{"compound": "P-doped γ-InSe (space group R3m), 2% P on the Se sublattice, 3.4×10²⁰ cm⁻³", "system": "bulk vdW solid, neutral dopant array, 3-fold In-coordinated site in the lower half of the layer (z), undoped-host lattice parameters from r2SCAN+rVV10, site point group 3m, SOC off", "method": "r2SCAN on r2SCAN+rVV10 geometries", "remark": "the same calculation in HSE06 missed its lab check; another form is close in energy, and other methods may prefer it", "optical effective mass along c of the undoped host in the rigid-band approximation at the same hole concentration [m_0]": 0.212, "optical mass m*_opt normal to c (undoped host, rigid bands, same hole concentration) [m_0]": 1.41}
{"compound": "anatase TiO2 (I41/amd) with Ta on 3.12% of the Ti sites (9.1×10²⁰ cm⁻³)", "system": "periodic array of neutral dopants, at the undoped r2SCAN lattice, no spin-orbit coupling", "method": "r2SCAN meta-GGA", "remark": "the same calculation in HSE06 missed its lab check", "c-axis electron conductivity mass of the pristine host under equivalent rigid-band n-type doping [m_0]": 6.14, "in-plane (⊥ c) electron optical mass for the rigid-band host at equal carrier concentration [m_0]": 0.615}
{"compound": "R3m InGaZnO₄ with 11.1% of the Zn atoms replaced by P (1.4×10²¹ cm⁻³)", "system": "crystalline, Ga and Zn in distinct layers, ordered neutral dopants, lattice constants fixed at pristine r2SCAN values, dopant site symmetry m, SOC neglected", "method": "LAK on r2SCAN geometries", "remark": "the same calculation in HSE06 missed its lab check; the host is distorted throughout the cell; another form is close in energy, and other methods may prefer it", "c-axis electron conductivity mass of the pristine host under equivalent rigid-band n-type doping [m_0]": 0.518, "in-plane (⊥ c) electron optical mass for the rigid-band host at equal carrier concentration [m_0]": 0.444}
{"compound": "HfS₂, P-3m1 phase, with 2.08% of S replaced by Cl (6.2 × 10^20 cm^-3)", "system": "bulk layered host at its undoped r2SCAN+rVV10 lattice constants, regularly spaced neutral dopants, without spin-orbit effects", "method": "r2SCAN on r2SCAN+rVV10 geometries", "remark": "the same calculation in HSE06 missed its lab check", "c-axis electron conductivity mass of the pristine host under equivalent rigid-band n-type doping [m_0]": 3.53, "in-plane (⊥ c) electron optical mass for the rigid-band host at equal carrier concentration [m_0]": 0.498}
{"compound": "P-4m2 phase of GaAlAs₂ with cadmium substituted for 6.25% of its gallium atoms (6.8×10²⁰ dopants per cm³)", "system": "neutral dopants arranged periodically in an ordered alloy, fixed undoped r2SCAN cell, without spin-orbit interaction", "method": "HSE06 on r2SCAN geometries", "remark": "this method missed its lab check", "optical effective mass along c of the undoped host in the rigid-band approximation at the same hole concentration [m_0]": 0.467, "optical mass m*_opt normal to c (undoped host, rigid bands, same hole concentration) [m_0]": 0.471}
{"compound": "InAlP2 (P-4m2) with Si on 3.12% of the In sites (3.4×10²⁰ cm⁻³)", "system": "ordered alloy, periodic array of neutral dopants, at the undoped r2SCAN lattice, no spin-orbit coupling", "method": "LAK on r2SCAN geometries", "remark": "the same calculation in HSE06 missed its lab check", "c-axis electron conductivity mass of the pristine host under equivalent rigid-band n-type doping [m_0]": 0.331, "in-plane (⊥ c) electron optical mass for the rigid-band host at equal carrier concentration [m_0]": 0.555}
{"compound": "In:CdS in the wurtzite (P6₃mc) phase at [In] = 1.2×10²¹ cm⁻³ (6.25% of the Cd sites)", "system": "neutral dopant repeated periodically, cell clamped at the dopant-free r2SCAN+rVV10 lattice, SO coupling ignored", "method": "LAK on r2SCAN geometries", "remark": "the same calculation in HSE06 missed its lab check", "c-axis electron conductivity mass of the pristine host under equivalent rigid-band n-type doping [m_0]": 0.490, "in-plane (⊥ c) electron optical mass for the rigid-band host at equal carrier concentration [m_0]": 0.518}
{"compound": "Tl-doped Si₃Ge (P-4m2, 1.5×10²¹ cm⁻³, 4.17% of Si sites substituted)", "system": "chemically ordered alloy, neutral supercell dopants, site coordinated by 2 Si + 2 Ge, host r2SCAN lattice constants, mm2 site symmetry, SOC neglected", "method": "r2SCAN meta-GGA", "remark": "the same calculation in HSE06 missed its lab check; another form is close in energy, and other methods may prefer it", "optical effective mass along c of the undoped host in the rigid-band approximation at the same hole concentration [m_0]": 0.374, "optical mass m*_opt normal to c (undoped host, rigid bands, same hole concentration) [m_0]": 0.373}
{"compound": "cerium-doped Zn₂SnO₄ (P₄₁₂₂) with Ce substituting on 3.12% of Zn sites (7.7×10²⁰ cm⁻³)", "system": "dopants: neutral and periodic, site neighbors: 4 O, lattice: undoped r2SCAN, SOC: off", "method": "TASK on r2SCAN geometries", "remark": "the same calculation in HSE06 missed its lab check; the relaxation didn't fully converge", "c-axis electron conductivity mass of the pristine host under equivalent rigid-band n-type doping [m_0]": 0.421, "in-plane (⊥ c) electron optical mass for the rigid-band host at equal carrier concentration [m_0]": 0.414}
{"compound": "S-doped GaAlAs₂ (P-4m2, 1.4×10²¹ cm⁻³, 6.25% of As sites substituted)", "system": "neutral dopants arranged periodically in an ordered alloy, fixed undoped r2SCAN cell, without spin-orbit interaction", "method": "TASK on r2SCAN geometries", "remark": "the same calculation in HSE06 missed its lab check", "c-axis electron conductivity mass of the pristine host under equivalent rigid-band n-type doping [m_0]": 0.422, "in-plane (⊥ c) electron optical mass for the rigid-band host at equal carrier concentration [m_0]": 0.364}
{"compound": "Si3Ge (P-4m2) with Bi on 1.04% of the Si sites (3.8×10²⁰ cm⁻³)", "system": "ordered alloy, periodic array of neutral dopants, site beside 2 Si and 2 Ge, at the undoped r2SCAN lattice, site symmetry mm2, no spin-orbit coupling", "method": "r2SCAN meta-GGA", "remark": "the same calculation in HSE06 missed its lab check; another form is close in energy, and other methods may prefer it", "c-axis electron conductivity mass of the pristine host under equivalent rigid-band n-type doping [m_0]": 0.362, "in-plane (⊥ c) electron optical mass for the rigid-band host at equal carrier concentration [m_0]": 0.479}
{"compound": "γ-InSe (R3m) doped with Si on 6.25% of the In sites (1.1×10²¹ cm⁻³)", "system": "bulk, supercell with neutral dopants, site next to 3 Se and 1 In in the upper (+z) half-layer, fixed undoped r2SCAN+rVV10 lattice, Wyckoff site symmetry 3m, spin-orbit coupling omitted", "method": "r2SCAN on r2SCAN+rVV10 geometries", "remark": "the same calculation in HSE06 missed its lab check; another form is close in energy, and other methods may prefer it", "c-axis electron conductivity mass of the pristine host under equivalent rigid-band n-type doping [m_0]": 0.401, "in-plane (⊥ c) electron optical mass for the rigid-band host at equal carrier concentration [m_0]": 0.405}
{"compound": "rhombohedral (R3m) InGaZnO₄ in which 4% of the In is replaced by W ([W] = 4.9×10²⁰ cm⁻³)", "system": "Ga, Zn in separate layers, ordered array of neutral dopants, undoped-host r2SCAN cell, site point group 3m, SOC off", "method": "TASK on r2SCAN geometries", "remark": "the same calculation in HSE06 missed its lab check; dopant states pin the Fermi level, so the carrier count is an estimate", "c-axis electron conductivity mass of the pristine host under equivalent rigid-band n-type doping [m_0]": 0.317, "in-plane (⊥ c) electron optical mass for the rigid-band host at equal carrier concentration [m_0]": 0.318}
{"compound": "Zn₂SnO₄ (P₄₁₂₂):F_O 6.25%, 3.1×10²¹ cm⁻³", "system": "periodic array of neutral dopants, site beside 3 Zn and 1 Sn, at the undoped r2SCAN lattice, site symmetry 1, no SOC", "method": "TASK on r2SCAN geometries", "remark": "the same calculation in HSE06 missed its lab check; another form is close in energy, and other methods may prefer it", "c-axis electron conductivity mass of the pristine host under equivalent rigid-band n-type doping [m_0]": 0.599, "in-plane (⊥ c) electron optical mass for the rigid-band host at equal carrier concentration [m_0]": 0.630}
{"compound": "hydrogen-doped Zn₂SnO₄ (P₄₁₂₂) with H substituting on 1.56% of O sites (7.7×10²⁰ cm⁻³)", "system": "periodic array of neutral dopants, site beside 3 Zn and 1 Sn, at the undoped r2SCAN lattice, site symmetry 1, no SOC", "method": "TASK on r2SCAN geometries", "remark": "the same calculation in HSE06 missed its lab check", "c-axis electron conductivity mass of the pristine host under equivalent rigid-band n-type doping [m_0]": 0.421, "in-plane (⊥ c) electron optical mass for the rigid-band host at equal carrier concentration [m_0]": 0.414}
{"compound": "Zn2SnO4 (P4122) with Zr on 3.12% of the Zn sites (7.7×10²⁰ cm⁻³)", "system": "periodic array of neutral dopants, site beside 6 O, at the undoped r2SCAN lattice, site symmetry 2, no spin-orbit coupling", "method": "LAK on r2SCAN geometries", "remark": "the same calculation in HSE06 missed its lab check; another form is close in energy, and other methods may prefer it", "c-axis electron conductivity mass of the pristine host under equivalent rigid-band n-type doping [m_0]": 0.460, "in-plane (⊥ c) electron optical mass for the rigid-band host at equal carrier concentration [m_0]": 0.470}
{"compound": "N-substituted 2H-WS₂ (P63/mmc, 1% of S replaced, N_N = 3.7×10²⁰ cm⁻³)", "system": "bulk layered host at its undoped r2SCAN+rVV10 lattice constants, regularly spaced neutral dopants, without spin-orbit effects", "method": "r2SCAN on r2SCAN+rVV10 geometries", "remark": "the same calculation in HSE06 missed its lab check", "optical effective mass along c of the undoped host in the rigid-band approximation at the same hole concentration [m_0]": 0.788, "optical mass m*_opt normal to c (undoped host, rigid bands, same hole concentration) [m_0]": 0.679}
{"compound": "silicon-doped Zn₂SnO₄ (P₄₁₂₂) with Si substituting on 3.12% of Zn sites (7.7×10²⁰ cm⁻³)", "system": "r2SCAN cell dimensions of the dopant-free crystal, periodic neutral dopants on 4-coordinate sites with O ligands, local point group 2, spin-orbit effects excluded", "method": "r2SCAN meta-GGA", "remark": "the same calculation in HSE06 missed its lab check; another form is close in energy, and other methods may prefer it", "c-axis electron conductivity mass of the pristine host under equivalent rigid-band n-type doping [m_0]": 0.465, "in-plane (⊥ c) electron optical mass for the rigid-band host at equal carrier concentration [m_0]": 0.474}
{"compound": "ZnO (P63mc) with Y on 1.39% of the Zn sites (5.9×10²⁰ cm⁻³)", "system": "periodic array of neutral dopants, at the undoped r2SCAN lattice, no spin-orbit coupling", "method": "TASK on r2SCAN geometries", "remark": "the same calculation in HSE06 missed its lab check", "c-axis electron conductivity mass of the pristine host under equivalent rigid-band n-type doping [m_0]": 0.386, "in-plane (⊥ c) electron optical mass for the rigid-band host at equal carrier concentration [m_0]": 0.404}